Calculated properties

According to DFT-PBEsol, a neutral phosphorus-site vacancy in alpha-SrGeP2O8 (48-atom cell, chemical potentials of the pure elements) has a formation energy of 11.77 eV.